MgZn3GaAsSe4 (R3m); r2SCAN; mass per unit volume 4.83 g/cm^3; energy above the convex hull of competing phases 23 meV/atom; cohesive energy E_c 3.07 eV per atom
beta-PbF₂; r2SCAN+rVV10; mass per unit volume 7.96 g/cm^3; energy above the convex hull of competing phases 13 meV/atom; cohesive energy E_c 4.20 eV per atom; vs measured: density = 7.79 g/cm³ (fluorite, single crystal, 300 K, X-ray density); PbF2 (phase not stated): cohesive energy = 244.2 kcal/mol
rhombohedral Hf₃ON₃Cl (R3̄m); r2SCAN; mass per unit volume 9.36 g/cm^3; energy above the convex hull of competing phases 106 meV/atom; cohesive energy E_c 6.94 eV per atom
KNa8V3O3S9 (P21); HSE06; mass per unit volume 2.23 g/cm^3; energy above the convex hull of competing phases 9 meV/atom